First-principles data

[DFT (r2SCAN)] Y4C2Te in No. 11, substitutional P impurity at the Te site (PTe), substituted fraction x = 1/4: ΔE_sub = -0.19 eV
[DFT (r2SCAN)] AlY3C3 in No. 51, substitutional O impurity at the C site (OC) (next to 1 Al), substituted fraction x = 1/12: ΔE_sub = -4.46 eV